DFT results

Q: What does r²SCAN give for Cd₃SnSe₃Te in #38?
A: The theoretical E_g is 0.00 eV.

Task: estimate the OFR2 result for Hf₃Mn₂Ag in #123 (external pressure of 10 GPa).
Answer: volume 15.6 Å^3/atom